We ran HSE on a complex of tungsten on the hafnium site and sulfur on the oxygen site in monoclinic hafnia (charge 0, spin 1, on the O site with 3 Hf at a mean 2.08 Å, about C1 symmetry, nucleus: O with 1 W at 2.10 Å and 3 Hf at 2.13 to 2.25 Å, 2.1 Å from the atom with the most spin) and found that its isotropic part of the ¹⁷O hyperfine tensor is -1.72 MHz, its anisotropic part b of the ¹⁷O hyperfine interaction (A∥ = a_iso + 2b) is -2.69 MHz, its ¹⁷O quadrupole coupling constant is -1.46 MHz, its ηQ is 0.33, its Voronoi spin population of the atom is 0.070 electrons and its spin-up minus spin-down p occupation in the atom's PAW sphere is 0.025 electrons.
We ran DD-PBE0 on HSE06 geometries on Ag on Hf's site in HfZrO4 in Pc (polar orthorhombic phase, Hf and Zr in alternate (001) planes, charge 0, spin 1/2, about C1 symmetry, nucleus: O with 2 Zr at 2.09 to 2.10 Å, 1 O at 2.20 Å, 1 Ag at 2.53 Å and 1 Hf at 2.69 Å, with the most spin) and found that its isotropic part of the ¹⁷O hyperfine tensor is -38.5 MHz, its anisotropic part b of the ¹⁷O hyperfine interaction (A∥ = a_iso + 2b) is -89.9 MHz, its ¹⁷O quadrupole coupling constant is -9.67 MHz and its Voronoi spin population of the atom is 0.557 electrons.
When a complex of nitrogen on the oxygen site and fluorine on the oxygen site in tetragonal hafnium silicate (HfSiO4) in I41/amd, #141 (charge +1, spin 1/2, about Cs symmetry, nucleus: O with 1 Si at 1.62 Å and 2 Hf at 2.12 to 2.27 Å, 2.85 Å from the atom with the most spin, mean of 2 alike) is calculated with HSE, the isotropic part of the ¹⁷O hyperfine tensor is -1.96 MHz, the anisotropic part b of the ¹⁷O hyperfine interaction (A∥ = a_iso + 2b) is -2.41 MHz, the ¹⁷O quadrupole coupling constant is -2.86 MHz, the ηQ is 0.88, the Voronoi spin population of the atom is 0.012 electrons and the spin-up minus spin-down p occupation in the atom's PAW sphere is 0.010 electrons.
When a complex of niobium on the zirconium site and carbon on the oxygen site in baddeleyite (zirconium dioxide) (charge -2, spin 1/2, on the O site with 4 Zr at a mean 2.21 Å, about C1 symmetry, nucleus: O with 3 Zr at 2.13 to 2.17 Å and 1 Nb at 2.33 Å, 2.33 Å from the atom with the most spin) is calculated with r2SCAN on HSE06 geometries (remark: in a test radical the isotropic part was over 25% off the all-electron value), the isotropic part of the ¹⁷O hyperfine tensor is -4.14 MHz and the anisotropic part b of the ¹⁷O hyperfine interaction (A∥ = a_iso + 2b) is -1.77 MHz.
When a complex of yttrium on the aluminum site and yttrium on the aluminum site in α-aluminum oxide in R-3c, #167 (charge +1, spin 1/2, about C1 symmetry, nucleus: O with 3 Al at 1.88 to 2.01 Å and 1 Y at 2.51 Å, with the most spin) is calculated with HSE, the isotropic part of the ¹⁷O hyperfine tensor is -48.2 MHz, the anisotropic part b of the ¹⁷O hyperfine interaction (A∥ = a_iso + 2b) is -96.5 MHz, the ¹⁷O quadrupole coupling constant is -9.95 MHz, the ηQ is 0.30, the Voronoi spin population of the atom is 0.599 electrons and the l = 0 projected spin population in the atom's PAW sphere is 0.010 electrons.
We ran HSE on mercury on the tin site in cassiterite (tin dioxide) (charge -1, spin 1/2, about C2h symmetry, nucleus: O with 3 Sn at 2.05 to 2.08 Å, 4.69 Å from the atom with the most spin, mean of 2 alike) and found that its isotropic part of the ¹⁷O hyperfine tensor is -8.60 MHz, its anisotropic part b of the ¹⁷O hyperfine interaction (A∥ = a_iso + 2b) is -3.17 MHz, its ¹⁷O quadrupole coupling constant is 6.61 MHz, its ηQ is 0.13, its Voronoi spin population of the atom is 0.018 electrons and its l = 0 projected spin population in the atom's PAW sphere is 0.001 electrons.
We ran PBEsol on HSE06 geometries on Hf on Y's site next to a vacancy of Y in cubic Y2O3 in Ia-3 (charge -1, spin 1/2, on the Y site with 6 O at a mean 2.28 Å and the Y site with 6 O at a mean 2.28 Å, about C1 symmetry, nucleus: O with 3 Y at 2.28 to 2.40 Å, with the most spin) (remark: this charge is never the stable one) and found that its isotropic part of the ¹⁷O hyperfine tensor is -19.8 MHz, its anisotropic part b of the ¹⁷O hyperfine interaction (A∥ = a_iso + 2b) is -87.0 MHz, its ¹⁷O quadrupole coupling constant is -10.5 MHz and its Voronoi spin population of the atom is 0.617 electrons.
We ran HSE on a complex of hydrogen in an interstitial position and magnesium on the titanium site in rutile (titanium dioxide) (charge 0, spin 1/2, about C1 symmetry, nucleus: O with 3 Ti at 1.93 to 1.99 Å, 2.72 Å from the atom with the most spin) (remark: this charge is never the stable one) and found that its isotropic part of the ¹⁷O hyperfine tensor is -7.97 MHz, its anisotropic part b of the ¹⁷O hyperfine interaction (A∥ = a_iso + 2b) is -5.49 MHz, its ¹⁷O quadrupole coupling constant is 1.87 MHz, its ηQ is 0.85, its Voronoi spin population of the atom is 0.030 electrons and its l = 0 projected spin population in the atom's PAW sphere is 0.001 electrons.
We ran HSE on a complex of hydrogen in an interstitial position and iron on the gallium site in β-gallium(III) oxide (charge 0, spin 2, on the Ga site with 6 O at a mean 2.00 Å, about C1 symmetry, nucleus: O with 2 Ga at 1.80 to 1.89 Å and 1 Fe at 2.06 Å, 2.06 Å from the atom with the most spin) and found that its isotropic part of the ¹⁷O hyperfine tensor is -11.3 MHz, its anisotropic part b of the ¹⁷O hyperfine interaction (A∥ = a_iso + 2b) is -1.75 MHz, its ¹⁷O quadrupole coupling constant is -4.44 MHz, its ηQ is 0.81, its Voronoi spin population of the atom is 0.046 electrons and its l = 0 projected spin population in the atom's PAW sphere is 0.005 electrons.
We ran PBEsol on HSE06 geometries on a complex of a vacancy on the oxygen sublattice and boron on the magnesium site in cubic magnesium oxide (MgO) in Fm-3m, #225 (charge 0, spin 1/2, about Cs symmetry, nucleus: O with 6 Mg at 2.05 to 2.12 Å, 4.18 Å from the atom with the most spin, mean of 2 alike) and found that its isotropic part of the ¹⁷O hyperfine tensor is -23.4 MHz, its anisotropic part b of the ¹⁷O hyperfine interaction (A∥ = a_iso + 2b) is -2.01 MHz, its ¹⁷O quadrupole coupling constant is -0.15 MHz and its Voronoi spin population of the atom is 0.017 electrons.
When Rh on Ge's site in rutile GeO2 in P42/mnm (charge 0, spin 1/2, about D2h symmetry, nucleus: O with 2 Ge at 1.88 Å and 1 Rh at 1.93 Å, 1.93 Å from the atom with the most spin, mean of 2 alike) is calculated with r2SCAN on HSE06 geometries (remark: in a test radical the isotropic part was over 25% off the all-electron value), the isotropic part of the ¹⁷O hyperfine tensor is -11.5 MHz and the anisotropic part b of the ¹⁷O hyperfine interaction (A∥ = a_iso + 2b) is -15.8 MHz.
When S on O's site next to Sn on Si's site in α-quartz SiO2 in P3221 (charge +3, spin 1/2, about C1 symmetry, nucleus: O with 2 Si at 1.62 Å, 2.86 Å from the atom with the most spin) is calculated with PBEsol on HSE06 geometries, the isotropic part of the ¹⁷O hyperfine tensor is -15.7 MHz, the anisotropic part b of the ¹⁷O hyperfine interaction (A∥ = a_iso + 2b) is -4.13 MHz, the ¹⁷O quadrupole coupling constant is -5.01 MHz and the Voronoi spin population of the atom is 0.030 electrons.